{"compound": "GaCo2Sr2Ge", "space_group": "No. 99", "method": "PBEsol+SOC", "D(E) averaged from about 0.2 eV below to about 0.2 eV above EF [states/eV per atom]": 0.741}
{"compound": "Pt2AgSi", "space_group": "No. 12", "system": "in the RhPt2Si lattice", "method": "HSE", "D(E) averaged from about 0.2 eV below to about 0.2 eV above EF [states/eV per atom]": 0.196}
{"compound": "AlWTa", "space_group": "No. 42", "method": "SOGGA", "D(E) averaged from about 0.2 eV below to about 0.2 eV above EF [states/eV per atom]": 0.460}
{"compound": "Ta2ZrTiSi2", "space_group": "No. 107", "method": "r2SCAN+SOC", "D(E) averaged from about 0.2 eV below to about 0.2 eV above EF [states/eV per atom]": 0.468}
{"compound": "Pb2In2KCs", "space_group": "No. 99", "method": "r²SCAN", "remark": "doubtful", "D(E) averaged from about 0.2 eV below to about 0.2 eV above EF [states/eV per atom]": 0.175}
{"compound": "AlB2-type ZrB2", "system": "+0.5% (10-10) biaxial strain", "method": "r²SCAN", "D(E) averaged from about 0.2 eV below to about 0.2 eV above EF [states/eV per atom]": 0.098, "energy relative to the unstrained structure [meV per atom]": 0.960, "average in-plane stress (tensile positive) [GPa]": 2.971}
{"compound": "Zr3Ag", "space_group": "No. 139", "method": "MS-B86bl", "D(E) averaged from about 0.2 eV below to about 0.2 eV above EF [states/eV per atom]": 1.184, "average Fermi velocity [10⁵ m/s]": 2.822}
{"compound": "L12 Ru3Nb", "system": "uniaxial [001] strain of +1%", "method": "SCAN", "D(E) averaged from about 0.2 eV below to about 0.2 eV above EF [states/eV per atom]": 1.009, "average Fermi velocity [10⁵ m/s]": 5.186, "energy relative to the unstrained structure [meV per atom]": 0.903, "σ_uniaxial (tensile > 0) [GPa]": 2.812}
{"compound": "CuGePTe", "space_group": "R3m", "method": "GGA-PBEsol", "D(E) averaged from about 0.2 eV below to about 0.2 eV above EF [states/eV per atom]": 0.325, "average Fermi velocity [10⁵ m/s]": 4.477, "VRH shear modulus G [GPa]": 14.66, "Young's modulus (Voigt–Reuss–Hill average) [GPa]": 41.04, "elastic stiffness constant C11 [GPa]": 80.95, "elastic stiffness constant C12 [GPa]": 69.83}
{"compound": "HgZr5", "space_group": "No. 123", "method": "DFT-LDA", "D(E) averaged from about 0.2 eV below to about 0.2 eV above EF [states/eV per atom]": 1.016}
{"compound": "Ag2B", "space_group": "Pnnm", "system": "on the lattice of Pt2B", "method": "r2SCAN+SOC", "D(E) averaged from about 0.2 eV below to about 0.2 eV above EF [states/eV per atom]": 0.455}
{"compound": "Ba2VO4", "space_group": "I4/mmm", "method": "vdW-DF2", "D(E) averaged from about 0.2 eV below to about 0.2 eV above EF [states/eV per atom]": 0.485, "spin polarisation near the Fermi level [%]": 95.25, "largest atomic spin magnetic moment [Bohr magnetons]": 0.904}
{"compound": "TiGaSi", "space_group": "Cmcm", "system": "+1.2% biaxial strain in the (001) plane", "method": "HSE", "D(E) averaged from about 0.2 eV below to about 0.2 eV above EF [states/eV per atom]": 0.353, "energy relative to the unstrained structure [meV per atom]": 3.269, "average in-plane stress (tensile positive) [GPa]": 2.986}
{"compound": "Cu3BaO4", "space_group": "No. 65", "system": "+3% (010) biaxial strain", "method": "PBEsol+SOC", "D(E) averaged from about 0.2 eV below to about 0.2 eV above EF [states/eV per atom]": 0.348, "largest atomic spin magnetic moment [Bohr magnetons]": 0.201, "maximum magnitude of the site-projected orbital moment [Bohr magnetons]": 0.038}
{"compound": "Cu3Li", "space_group": "No. 221", "method": "LAK", "D(E) averaged from about 0.2 eV below to about 0.2 eV above EF [states/eV per atom]": 0.346}
{"compound": "Al2PtCu", "space_group": "No. 47", "system": "in the IrPtAl2 lattice", "method": "HSE", "D(E) averaged from about 0.2 eV below to about 0.2 eV above EF [states/eV per atom]": 0.265, "average Fermi velocity [10⁵ m/s]": 8.767}